DFT results

Crystal  Symmetry  Case  expt.  Functional  Remark  Result
(10-10)-oriented ScMnGe surface  #189  16.9 Å thick film  -  DFT-HSE06  -  density of electronic states g(E) within roughly 0.2 eV on either side of the Fermi level 0.417 states/eV per atom; spin polarization around the Fermi energy -38.14 %; largest atomic spin magnetic moment 4.016 μ_B
SrAsO3  #12  -  -  DFT-HSE06  -  mean bond length at the As site for 6-fold coordination 1.972 Å
BaCo2Ge2  I4/mmm  (100) surface, 9.9 Å film  -  DFT (LDA)  -  density of electronic states g(E) within roughly 0.2 eV on either side of the Fermi level 0.788 states/eV per atom
Cu2Ni3Ge2  #166  -  -  DFT (LDA)  -  density of electronic states g(E) within roughly 0.2 eV on either side of the Fermi level 0.448 states/eV per atom
MgVO3  #63  -  -  r2SCAN+rVV10  -  formation energy from the elements -2.8 eV/atom
Ba2AgO4  #139  -  -  DFT-r2SCAN  -  V/N 16 Å³/atom
AgNiO2  -  (001)-oriented film, roughly 7 angstroms thick, using the ordered phase's crystallographic axes, outermost silver atoms replaced by gold  -  DFT-HSE06  -  magnetic moment per atom 0.3 μB per atom
KLiZnTe2  C2/m  (100) surface, 18.0 Å film  -  SCAN+rVV10  -  electron affinity χ 2.4 eV
MnCo4Ni8  #12  -  -  DFT-HSE06  -  density of electronic states g(E) within roughly 0.4 eV on either side of the Fermi level 0.364 states/eV per atom; spin polarization around the Fermi energy -40.41 %; largest atomic spin magnetic moment 3.833 μ_B
KAgRuCl6  #149  neutral He in an interstitial position, 27 atoms/cell  -  DFT-HSE06  doubtful: the cells may be in different spin or electronic states, so their differences needn't come from the stated change  calculated widest gap in the density of states around EF 1.232 eV
Ti4NbMo3Fe4  #10  -  -  MACE-MPA-0 (machine-learned potential)  -  Voigt–Reuss–Hill shear modulus 52.06 GPa; VRH Young's modulus 141.0 GPa; largest normal-mode wavenumber at the simulation cell's Brillouin-zone center 320.8 cm⁻¹; νH 0.354; longitudinal wave speed cL in a polycrystal 5.601 km/s; aggregate shear-wave velocity VS 2.664 km/s
GaAl2N3  #157  neutral Al monovacancy (site 2 of 2), 36 atoms/cell  -  DFT-r2SCAN  -  largest atomic spin magnetic moment 0.487 μ_B
MgCd2Hg4Te7  #1  In substitutional on Cd (site 2 of 2), 1-in-4 replacement  -  DFT-HSE06  doubtful: it includes the strain energy of another functional's geometry  substitution energy 1.0 eV
(10-10)-oriented LiCrSe2 surface  #164  9.5 Å thick film  -  DFT-PBEsol  -  surface formation energy 0.7 J m⁻²
Bi2Sb4SeTe8  C2/m  -  -  HSE06+D3(BJ)  -  calculated energy gap 0.5 eV
(0001)-oriented Ru surface  #166  10.7 Å thick film  Ru (P63/mmc): work function 5.52 eV (single crystal, (0001) face, photoemission)  DFT-PBEsol  -  vacuum work function 5.1 eV
Nb3Cu  #129  neutral Nb monovacancy (next to 1 Cu and 13 Nb), 32 atoms/cell  -  r2SCAN+SOC  -  density of electronic states g(E) within roughly 0.4 eV on either side of the Fermi level 0.856 states/eV per atom
rock-salt SnSe  -  neutral Li in an interstitial position, 32 atoms/cell  undoped SnSe (phase not stated): band gap 0.9 eV (indirect, bulk)  DFT-PBEsol  -  calculated E_LUMO − E_HOMO 0.000 eV; calculated widest gap in the density of states around EF 0.229 eV
(100)-oriented YFeIrSi2 surface  #119  4.0 Å thick film  -  DFT-PBEsol  -  density of electronic states g(E) within roughly 0.2 eV on either side of the Fermi level 0.887 states/eV per atom; spin polarization around the Fermi energy -16.90 %; largest atomic spin magnetic moment 2.210 μ_B
CoPt2Cu4  Immm  -  -  DFT-PBEsol  -  V/N 12 Å³/atom
ordered Sr3Ga4.5Al6.5Zn  #1  near pair  -  DFT-PBEsol  -  density of electronic states g(E) within roughly 0.4 eV on either side of the Fermi level 0.262 states/eV per atom; pair binding energy (negative = bound) -0.109 eV
GaSb  -  S substitutional on Sb, 1-in-16 replacement  -  LAK  doubtful: it includes the strain energy of another functional's geometry  substitution energy 0.2 eV
Co3Ag2  P3m1  Ni substituting for Co (site 5 of 6), 5.56% Ni  -  DFT-r2SCAN  -  a 2.680 Å; c lattice constant 21.76 Å; avg. dopant–NN distance (12 neighbors) 2.628 Å; ΔV/V (per-atom volumes) 0.045 %
(001)-oriented CoNi2Se4 surface  #12  10.6 Å thick film  -  PET-MAD-S 1.6 (machine-learned potential)  -  surface formation energy 1.0 J m⁻²
(11-20)-oriented ZnTe surface  #181  5.0 Å thick film  bulk ZnTe (zincblende, F-43m): band gap 2.28 eV (300 K)  HISS  -  calculated direct gap Eg,dir 2.216 eV
CrGa4  #166  Co substitutional on Cr, 1-in-5 replacement  -  r2SCAN+rVV10  -  substitution energy 0.2 eV
(100)-oriented NiNbO4 surface  #12  11.4 Å thick film  -  r2SCAN+rVV10  -  vacuum work function 6.4 eV
TaNb2Mn3  P4/mmm  (110) surface, 8.6 Å film  -  AM05  -  magnetic moment per atom 0.4 μB per atom
Sc6C2PSe3  #2  neutral C monovacancy, 36-atom supercell, referenced to the pure elements  -  DFT-PBEsol  -  formation energy 1.5 eV
(11-20)-oriented KNaTeBr6 surface  #149  7.3 Å thick film  -  DFT (LDA)  -  electron affinity χ 4.6 eV
(11-20)-oriented Co3Cu surface  #166  4.9 Å thick film  -  r2SCAN+rVV10  -  magnetic moment per atom 1.4 μB per atom
(10-10)-oriented Ca6Pd2Ge surface  #189  6.7 Å thick film  -  MACE-MPA-0 (machine-learned potential)  -  surface formation energy 0.5 J m⁻²